DFT results

With PBE0-D3(BJ)/SMD//B3LYP-D4 with 12 explicit outer waters, we obtain for the reaction [Cu(C₆H₅N₃)(H₂O)₅]²⁺ + C₆H₅N₃ ⇌ [Cu(C₆H₅N₃)₂(H₂O)₄]²⁺ + H₂O in aqueous solution (ligand, in any protonation state: benzotriazole) (remark: the same calculation in ωB97M-V/SMD missed its lab check; the method's mean absolute error on like measurements is 3.3 log units) a log10 of the binding constant at 25 °C of 2.7.

Calculations on an ordered monolayer of the aminosilane C15H35NSi (O-H* + R-SiMe2(NMe2) → O-SiMe2R* + HNMe2, R = undecyl) on OH-saturated 4H-SiC(0001), each outermost Si carrying one OH (1-molecule cell, 2.04 molecules/nm²) with optB88-vdW on rev-vdW-DF2 geometries (remark: not checked against measurements; on the hexagonally stacked one of this polytype's two terraces) yield a reaction energy per molecule (from the uncoated surface and the gas, negative if favourable) of -1.45 eV.

Calculations on a Cl atom (bonded to Si; Cl-Si 2.09 Å; one of 2 alike) of intact adsorbed Si2Cl6 on pristine GaN(10-10) (at a coverage of 1.01/nm²) with r2SCAN ΔSCF on r2SCAN+rVV10 geometries (remark: not checked against measurements; partly dissociated, with a bond stretched by over 18%; at best metastable, as a reacted form is lower) yield a core-level Cl 2p3/2 binding-energy shift (relative to Cl bonded to Si in gaseous Si2Cl6) of -1.85 eV, an initial-state part of the Cl 2p3/2 shift (relative to Cl bonded to Si in gaseous Si2Cl6) of -0.36 eV and a final-state (screening) part of the Cl 2p3/2 shift (relative to Cl bonded to Si in gaseous Si2Cl6) of -1.49 eV.

With PBEsol (partly with r2SCAN force constants) + T-matrix, we obtain for Ga on In's site in bixbyite In2O3 in Ia-3 (S6-symmetric In site, neutral) (remark: not checked against measurements) a lowest resonant phonon-scattering frequency (sharp or broad, from the scattering phase shifts) of 3.7 THz.

Calculations on the non-polar Pbcn phase of HfO₂ with 6.25% of the cations replaced by Ca and 12.5% by Nb (fully relaxed, single Hf₂₆Nb₄Ca₂O₆₄ SQS) with HSE06 on r2SCAN+rVV10 geometries (remark: not checked against measurements) yield an energy relative to the polar Pca21 phase of -7.4 meV per formula unit.

With r2SCAN+rVV10, we obtain for a (111) superlattice of perovskite SrZrO3 and BaZrO3 (2 and 2 cation planes in turn, stress-free, space group P-1, pseudocubic axes a ≤ b ≤ c) (remark: not checked against measurements) a lattice constant a of 4.135 Å, a lattice constant b of 4.156 Å, a lattice constant c of 4.157 Å, a volume per formula unit of 71.44 Å³, a mean bond angle at the anions that join octahedra of 163.9 degrees and a largest deviation of a cell angle from 90° of 0.2 degrees.

Calculations on Al on Ge's site in alpha-quartz GeO2 in P3121 with hybrid DFT (HSE06) (remark: not checked against measurements) yield a classical barrier to nonradiative capture (electron capture at charge 0) of 1.61 eV.

Calculations on the elementary step Ru(CH₃CH(CH₂)CH₃)Cl(CO)₃* + H* → RuCl(CO)₃* + CH₃CH(CH₃)CH₃* over RuAl(110) with mixed Al/Ru termination with optB88-vdW//rev-vdW-DF2 (remark: the same calculation in rev-vdW-DF2 missed its lab check; a ligand is bound by another atom than usual; a much lower path may exist) yield an activation barrier from the separately adsorbed reactants of 1.57 eV.

With rev-vdW-DF2, we obtain for the elementary step Ir(CH₂CHCH₂)₃* + O* ⟶ Ir(CH₂CHCH₂)₂(CH₂CCH₂)* + OH* on O-precovered Ir(211) at 7.7 O per nm² (in-plane cell area 1.82 nm²) (remark: this method missed its lab check on clean surfaces' barriers; the surface itself rearranges; the layer rearranges into a higher form than its reference, and a lower one may exist; it binds differently on the clean surface; the clean surface's cell may differ in width) an energy of the transition state less that on the clean surface, both relative to the gas of 2.99 eV.

Calculations on Hg on Si's site in β-Si3N4 in P63/m (charge -1, spin 1/2, about Cs symmetry, nucleus: Si with 4 N at 1.68 to 1.74 Å, 1.68 Å from the atom with the most spin) with r2SCAN on HSE06 geometries yield a net spin on the atom (in its Voronoi cell) of -0.002 electrons.

Calculations on the band of the O-H stretch of OH bonded to Hf and Si (one mode per cell) at the reacting site before the step Hf-O-H* + AlMe3 → Hf-O-AlMe2* + CH4 (earlier: HfCl4 binds at O-H and loses Cl as HCl, then H2O replaces the grafted group's Cl with OH, releasing HCl (three times)) on OH-terminated α-cristobalite SiO₂(101) with 4.9 single Si-OH groups per nm² (in-plane cell area of 1.6 nm²) with DFT (PBEsol) (remark: such values missed their lab check in r2SCAN+rVV10) yield a harmonic wavenumber of 3541 cm-1.

With r2SCAN+rVV10, we obtain for the reaction Ga(CH3)3(g) → Ga(CH3)2* + CH3* (dissociative adsorption; Ga(CH3)2 goes to the Ge atom and CH3 to the Sn atom) at neighbouring atoms of two dimers in one row (bare Ge and bare Sn) on otherwise H-covered Ge(001)-2×1 (2.56 nm² cell) a zero-point correction to the adsorption energy before reaction of 0.00 eV and a zero-point correction to the reaction energy (from the separated reactants to the product) of 0.03 eV.